Calculated properties

| Crystal | Symmetry | Case | expt. | Theory | Remark | Result |
|---|---|---|---|---|---|---|
| C22H15Cl2O6P | P1 | - | - | MGGAC | - | calculated direct gap Eg,dir 3.954 eV |
| Ge3 Ru2 | C2/c | - | Ge3 Ru2 (tetragonal (high-temperature), P-4c2): band gap = 0.34 eV (high-temperature phase, from resistivity, resistivity vs temperature) | r²SCAN | - | calculated direct gap Eg,dir 0.334 eV |
| Al3 La3 Rh1 Sn2 | P-62m | - | - | PET-MAD-S 1.6 (machine-learned potential) | - | ΔEf -0.80 eV/atom |
| Co1 Cu1 Ni2 Rh4 | P4mm | - | - | r²SCAN | doubtful | ΔEf 0.05 eV/atom |
| C4 Hf2 Ta1 V3 | P-3m1 | same cell size and shape as Ti2TaV3C4 | - | r²SCAN | - | density of electronic states g(E) within roughly 0.2 eV on either side of the Fermi level 0.406 states/eV per atom; spin polarisation near the Fermi level 20.36 %; maximum local spin moment 0.868 Bohr magnetons |
| dititanium monoxide | P4_2/mnm | - | - | HISS | - | density of electronic states g(E) within roughly 0.2 eV on either side of the Fermi level 0.402 states/eV per atom |
| Mo2 S7 Te1 W2 | P3m1 | [11-20] axis strained uniaxially by -0.8% | - | r2SCAN+D3(BJ) | - | harmonic mean of the directional hole effective masses 1.202 m_0; energy relative to the unstrained structure 0.883 meV per atom; uniaxial stress (tension positive) -1.801 GPa |
| Ag4 La3 Pd4 | Immm | - | - | OFR2 | - | ΔEf -0.51 eV/atom |
| C2 Si1 Zr1 | P-4m2 | - | - | vdW-DF2 | - | lowest optical phonon frequency at Γ (imaginary shown as negative) 232.4 cm⁻¹ |
| H1 In1 O3 Se1 | P-1 | - | - | HSE | - | calculated direct gap Eg,dir 3.624 eV; median energy of optical transitions 8.608 eV |
| Cu1 Ni2 Sn1 | Amm2 | - | - | SevenNet-0 (machine-learned potential) | - | lowest optical phonon frequency at Γ (imaginary shown as negative) 70.12 cm⁻¹ |
| Li4 S6 Si1 Sn1 | P1 | [100] axis strained uniaxially by +4.5% | - | r²SCAN | - | atomic volume 21.1 A^3/atom |